DFT results

1. hexagonal ZnSe: WC computed band-gap energy 1.20 eV [experimental value: band gap 2.83 eV (wurtzite)]
2. YSn2 (P6/mmm): r²SCAN cell volume per atom 26.9 Å³ per atom